Computed values

tetragonal V4Zn5 (I4/mmm, #139) / r²SCAN+rVV10//rev-vdW-DF2 (remark: not checked against measurements) / heat of formation at 298 K from harmonic phonons -0.086 eV per atom
cubic TiF2 (Fm-3m, #225) / optB88-vdW//rev-vdW-DF2 (remark: not checked against measurements; open d shells are described poorly without a U) / harmonic-phonon reaction enthalpy for formation from solid Ti and F2 gas (298 K, 1 bar) -2.970 eV per atom
Ta3I7 (Cmce) / RPBE//rev-vdW-DF2 (remark: not checked against measurements) / harmonic-phonon reaction enthalpy for formation from solid Ta and I2 gas (298 K, 1 bar) -0.441 eV per atom
trigonal Pt2Al3 (P-3m1, #164) / rev-vdW-DF2 / heat of formation at 298 K from harmonic phonons -0.988 eV per atom
rhombohedral CoO (R3m, #160) / r²SCAN+rVV10//rev-vdW-DF2 (remark: not checked against measurements; has imaginary modes; open d shells are described poorly without a U) / harmonic-phonon reaction enthalpy for formation from solid Co and O2 gas (298 K, 1 bar) -1.162 eV per atom
IrF4 (Fdd2) / RPBE//rev-vdW-DF2 (remark: not checked against measurements; open d shells are described poorly without a U) / harmonic-phonon reaction enthalpy for formation from solid Ir and F2 gas (298 K, 1 bar) -1.254 eV per atom
VP4 (C2/c) / optB88-vdW//rev-vdW-DF2 (remark: not checked against measurements) / enthalpy of formation at 298 K from solid V and black phosphorus (harmonic approximation) -0.363 eV per atom
rutile-type CoF2 / RPBE//rev-vdW-DF2 (remark: not checked against measurements; open d shells are described poorly without a U) / harmonic-phonon reaction enthalpy for formation from solid Co and F2 gas (298 K, 1 bar) -1.674 eV per atom
σ-Nb2Al / r²SCAN+rVV10//rev-vdW-DF2 / heat of formation at 298 K from harmonic phonons -0.343 eV per atom
orthorhombic WOF3 (P212121, #19) / RPBE//rev-vdW-DF2 (remark: not checked against measurements; open d shells are described poorly without a U) / harmonic-phonon ΔHf at 298 K relative to W(s), O2(g) at 1 bar and F2(g) at 1 bar -2.288 eV per atom
MoSi2-type Ti2Zn (I4/mmm) / RPBE//rev-vdW-DF2 (remark: not checked against measurements) / heat of formation at 298 K from harmonic phonons -0.154 eV per atom
orthorhombic Ru5Si3 (Pbam, #55) / RPBE//rev-vdW-DF2 / heat of formation at 298 K from harmonic phonons -0.427 eV per atom